DFT results

At the r²SCAN with HSE06 band edges level, the VB₂/4H-SiC(000-1) interface (remark: this method failed its lab check) shows an electron barrier of 0.96 eV and a hole barrier of 2.17 eV.
According to r²SCAN+rVV10 with HSE06 band edges, R-3m Ti5Al2C3(0001) on F-43m SiGe(110) (remark: this method failed a lab check: a barrier's change between two metals on one substrate) has an electron barrier of 0.63 eV and a hole barrier of 0.38 eV.
At the r²SCAN with HSE06 band edges level, the CuTe/Ge(111) interface (remark: this method failed its lab check) shows an electron barrier of 0.24 eV and a hole barrier of 0.41 eV.
At the r²SCAN+rVV10 with HSE06 band edges level, Co₂MnGa(110) on YScO₃(001) (remark: this method failed a lab check: a barrier's change between two metals on one substrate) shows an electron barrier of 2.87 eV and a hole barrier of 3.44 eV.
According to r²SCAN with HSE06 band edges, the TiIr/Si(100) interface (remark: this method failed its lab check) has an electron barrier of 0.41 eV and a hole barrier of 0.71 eV.
At the r²SCAN+rVV10 with HSE06 band edges level, P63/mmc Co(0001) on R-3m LiCoO2(0001) (remark: this method failed a lab check: a barrier's change between two metals on one substrate) shows an electron barrier of 2.49 eV and a hole barrier of 1.76 eV.
According to r²SCAN+rVV10 with HSE06 band edges, WTe₂(001) on Nd₂O₂S(01-11) (remark: this method failed a lab check: a barrier's change between two metals on one substrate; 4f levels left out) has an electron barrier of 2.70 eV and a hole barrier of 1.19 eV.
According to r²SCAN+rVV10 with HSE06 band edges, Pa-3 PdSb2(110) on Fm-3m SrO(100) (remark: this method failed a lab check: a barrier's change between two metals on one substrate) has an electron barrier of 2.04 eV and a hole barrier of 2.73 eV.
At the r²SCAN with HSE06 band edges level, the ScNi₂Ga/diamond(100) interface (remark: this method failed its lab check) shows an electron barrier of 4.19 eV and a hole barrier of 1.11 eV.
At the r²SCAN+rVV10 with HSE06 band edges level, P-6m2 MoP(10-11) on R-3m RbSmSe2(10-14) (remark: this method failed a lab check: a barrier's change between two metals on one substrate; 4f levels left out) shows an electron barrier of 0.93 eV and a hole barrier of 1.58 eV.
At the r²SCAN with hybrid band edges level, SiGe₃ covered by a-Si₀.₆Pr₀.₄O₁.₈ (remark: a learned potential made the glass; this method failed its lab check; 4f levels left out) shows an electron barrier of 3.258 eV and a hole barrier of 3.117 eV.
According to r²SCAN with HSE06 band edges, the Y₃Si₅/Si(100) interface, with La segregation (remark: this method failed its lab check) has an electron barrier of 0.19 eV and a hole barrier of 0.93 eV.
At the r²SCAN+rVV10 with HSE06 band edges level, SrRuO₃(101) on cubic BN(100) (remark: this method failed a lab check: a barrier's change between two metals on one substrate) shows an electron barrier of 4.43 eV and a hole barrier of 1.37 eV.
According to r²SCAN with HSE06 band edges, Pt3Pb on InGaAs2(001) (remark: this method failed its lab check) has an electron barrier of 0.08 eV and a hole barrier of 0.44 eV.
According to r²SCAN with HSE06 band edges, Pt2Si on ZnO(10-10) (remark: this method failed its lab check) has an electron barrier of -0.06 eV and a hole barrier of 2.56 eV.
According to r²SCAN+rVV10 with HSE06 band edges, P63/mmc Hf(0001) on I-42m Cu2CdGeTe4(103) (remark: this method failed a lab check: a barrier's change between two metals on one substrate) has an electron barrier of 0.48 eV and a hole barrier of 0.04 eV.
At the r²SCAN+rVV10 with HSE06 band edges level, SrHg(111) on GeS(100) (remark: this method failed a lab check: a barrier's change between two metals on one substrate) shows an electron barrier of 0.69 eV and a hole barrier of 1.00 eV.
According to r²SCAN with HSE06 band edges, the ZrOs₂/ZnO(0001) interface (remark: this method failed its lab check) has an electron barrier of -0.64 eV and a hole barrier of 3.14 eV.
According to r²SCAN with HSE06 band edges, Zr3Ga2 on SiGe(001) (remark: this method failed its lab check) has an electron barrier of 0.39 eV and a hole barrier of 0.64 eV.
According to r²SCAN with HSE06 band edges, the HfH₂/6H-SiC(0001) interface (remark: this method failed its lab check) has an electron barrier of 1.47 eV and a hole barrier of 1.44 eV.
At the r²SCAN+rVV10 with HSE06 band edges level, Gd₂BiO₂(101) on hexagonal CdS(10-10) (remark: this method failed a lab check: a barrier's change between two metals on one substrate; 4f levels left out) shows an electron barrier of 0.11 eV and a hole barrier of 2.08 eV.
At the r²SCAN+rVV10 with HSE06 band edges level, the ZrC(100)/1L MoS₂ contact (remark: this method failed a lab check: a barrier's change between two contacts, against spectra) shows an electron barrier of 0.184 eV and a hole barrier of 1.894 eV.
At the r2SCAN meta-GGA level, Au/GaAs junction, Au(001) on GaAs(001), with Te_As at the interface (impurity sheet density 1.56×10¹⁴ cm⁻²) (remark: a lone dopant may differ; an idealized interface; this method failed its lab check on Si and Ge) shows an electron barrier of 0.29 eV and a hole barrier of 0.67 eV.
At the r²SCAN with HSE06 band edges level, the ScSe/6H-SiC(000-1) interface (remark: this method failed its lab check) shows an electron barrier of 1.44 eV and a hole barrier of 1.46 eV.
At the r²SCAN with HSE06 band edges level, the PdCoO₂/InP(100) interface (remark: this method failed a lab check: a barrier's change between two contacts on one III–V crystal; this method failed a lab check: a barrier's change between two nitrides or other such compounds on Si or Ge) shows an electron barrier of -0.08 eV and a hole barrier of 1.42 eV.
At the r²SCAN+rVV10 with HSE06 band edges level, Ag(111) in contact with GaN(10−10) (wurtzite type) shows an electron barrier of 1.47 eV. Measurements on Ag on GaN find a Schottky barrier for electrons of 0.82 eV (n-type, I-V).
At the r²SCAN with HSE06 band edges level, Nb3Ga on Ga2AsSb(110) (remark: this method failed its lab check) shows an electron barrier of -0.07 eV and a hole barrier of 0.48 eV.
At the r²SCAN+rVV10 with HSE06 band edges level, P-62m TaN(11-20) on Fm-3m NiO(100) (remark: this method failed a lab check: a barrier's change between two metals on one substrate) shows an electron barrier of 3.27 eV and a hole barrier of 1.35 eV.
At the r²SCAN+rVV10 with HSE06 band edges level, Rh₂P(110) on CdZnTe₂(100) [zincblende (110)] (remark: this method failed a lab check: a barrier's change between two metals on one substrate) shows an electron barrier of 0.71 eV and a hole barrier of 0.82 eV.
According to r²SCAN+rVV10 with HSE06 band edges, Co₂MnSi(110) on cubic PbTiO₃(110) (remark: this method failed a lab check: a barrier's change between two metals on one substrate) has an electron barrier of 0.74 eV and a hole barrier of 1.97 eV.
At the r²SCAN with HSE06 band edges level, the Zr₂Rh/Si(110) interface (remark: this method failed its lab check) shows an electron barrier of 0.29 eV and a hole barrier of 0.83 eV.
At the r²SCAN+rVV10 with HSE06 band edges level, Pt(111) in contact with LiYF₄(101) (scheelite type) shows an electron barrier of 5.24 eV.